First-principles data

r2SCAN+U gives CaFeLaO₄ [Aem2, No. 39] a calculated band-gap energy of 2.63 eV.